When Fe7 Ni1 (P2/m) is calculated with BEEF-vdW, the net magnetic moment μ is 2.19 μ_B/atom.

We ran rMS-RPBEl on Ce2 Hf1 N2 S2 (I4/mmm) and found that its net magnetic moment μ is 0.28 μ_B/atom.

When Co1 Si2 Ta1 Ti1 (I-4m2) is calculated with r2SCAN, the net magnetic moment μ is 0.47 μ_B/atom.

We ran r2SCAN on Co1 Fe4 Sn2 (R-3m) (at 12 GPa) and found that its net magnetic moment μ is 1.60 μ_B/atom.